Simulation summary

| crystal | symmetry | case | functional | substitution energy [eV] |
|---|---|---|---|---|
| Cu$_2$HgSiSe$_4$ | No. 82 | Ga substituting for Si (Ga$_{\mathrm{Si}}$), 1 in 4 | PBE | -0.42 |